Computed values

optB88-vdW predicts that sinoite (Si₂ON₂) has a calculated energy gap of 4.99 eV.
PBE+D3 gives rutile SnO2 [P42/mnm] a compression modulus of 182 GPa. As measured, it has a bulk modulus of 212.3 GPa (adiabatic).